[DFT (r2SCAN)] Ba2BiMgO6 (Fm-3m): mean atomic volume = 14.5 Å³/atom
[DFT (r2SCAN)] Na3Ho3HfS8 (R-3m): principal EFG component V_zz at the Na site = -0.23 ×10²¹ V/m², quadrupole asymmetry parameter for sodium = 0.11, magnitude of e²qQ/h at the Na site = 0.591 MHz, highest nuclear quadrupole resonance frequency of sodium = 0.296 MHz, principal EFG component V_zz at the Hf site = 1.64 ×10²¹ V/m², quadrupole asymmetry parameter for hafnium = 0.00
[DFT (r2SCAN)] Sc4MgC2S (P-6m2): ω_p = 3.11 eV, root-mean-square Fermi velocity = 4.73 ×10⁵ m/s, resistivity–mean free path product (ρλ) = 26.3 ×10⁻¹⁶ Ω m², smallest principal plasma frequency = 0.65 eV, highest plasma frequency ω_p in any direction = 3.78 eV, ρλ along the most favorable axis = 17.9 ×10⁻¹⁶ Ω m²
[DFT (r2SCAN)] Hf3Mo2Ag (P4/mmm): mean atomic volume = 18.7 Å³/atom